Simulation summary

Compound; Space group; Theory; K_0 [GPa]
Ru₂MoGa; Fm3̄m, no. 225; r²SCAN; 261